Computed values

## MoTe3O9 (P31c), (10-10) surface
r2SCAN+rVV10 results
surface energy: 0.55 J/m2

## (001) BaSr8La3O12 surface (P4/mmm, #123)
r²SCAN results
surface energy: 0.48 J/m2

## (211) Mg6PdO8 surface (Fm-3m, #225)
r²SCAN results
surface energy: 2.28 J/m2

## (201) Sr3Mg2CdZn3Sb6 surface (Pnma, #62)
r²SCAN results
remark: perhaps lowered by a distortion
surface energy: 0.48 J/m2